| Compound | Symmetry | Method | Result |
|---|---|---|---|
| C11H13ClN2O | P-1 | r²SCAN+rVV10 | C 2p orbital occupancy per atom 2.8; occupied C 2p band centre relative to the VBM -4.76 eV; H 1s orbital occupancy per atom 0.6; occupied H 1s band centre relative to the VBM -5.53 eV; O 2p orbital occupancy per atom 4.7; occupied O 2p band centre relative to the VBM -5.19 eV |
| AsNpO5 | C2/c | r²SCAN | Np 6d orbital occupancy per atom 1.5; occupied Np 6d band centre relative to the VBM -4.32 eV; Np 5f orbital occupancy per atom 3.6; occupied Np 5f band centre relative to the VBM -1.60 eV; As 4s orbital occupancy per atom 0.5; occupied As 4s band centre relative to the VBM -9.20 eV |
| Ir2La3Pt2Si4 | Immm | r²SCAN | Pt 5d orbital occupancy per atom 8.9; occupied Pt 5d band center relative to the Fermi level -3.79 eV; Si 3p orbital occupancy per atom 2.9; occupied Si 3p band center relative to the Fermi level -3.54 eV |
| La4Ag3O4S4 | I-42m | r²SCAN | O 2p orbital occupancy per atom 4.7; occupied O 2p band center relative to the Fermi level -2.41 eV; S 3p orbital occupancy per atom 4.8; occupied S 3p band center relative to the Fermi level -2.00 eV |
| AtCsO8S2 | C2/m | r²SCAN | O 2p orbital occupancy per atom 4.8; occupied O 2p band centre relative to the VBM -3.09 eV |
| C22H12Cl2N2O | P-1 | r²SCAN+rVV10 | N 2p orbital occupancy per atom 3.2; occupied N 2p band centre relative to the VBM -4.57 eV; Cl 3p orbital occupancy per atom 5.1; occupied Cl 3p band centre relative to the VBM -3.65 eV |
| C18H12Dy2O14 | P-1 | r²SCAN+rVV10 | Dy 5d orbital occupancy per atom 1.2; occupied Dy 5d band centre relative to the VBM -4.14 eV; H 1s orbital occupancy per atom 0.6; occupied H 1s band centre relative to the VBM -5.66 eV; C 2p orbital occupancy per atom 2.5; occupied C 2p band centre relative to the VBM -4.65 eV |
| C6H4CdN6O8Pb2 | C2/c | r²SCAN+rVV10 | Pb 6s orbital occupancy per atom 1.9; occupied Pb 6s band centre relative to the VBM -5.04 eV; Pb 6p orbital occupancy per atom 1.0; occupied Pb 6p band centre relative to the VBM -3.07 eV; Cd 4d orbital occupancy per atom 10; occupied Cd 4d band centre relative to the VBM -6.47 eV |